gold tin fluoride AuSnF (C2), 197Au Mössbauer effect | r²SCAN | quadrupole splitting (Au) 2.78 mm/s | field gradient Vzz (Au) 26.2 ×10²¹ V/m² | field gradient's asymmetry (Au) 0.02